TiSi2O6 in C2/c by r²SCAN => modulus of elasticity in shear 72 GPa, Young's modulus 178 GPa
ErNaS<sub>2</sub> in I4<sub>1</sub>/amd by r2SCAN+rVV10 => modulus of elasticity in shear 43 GPa, Young's modulus 104 GPa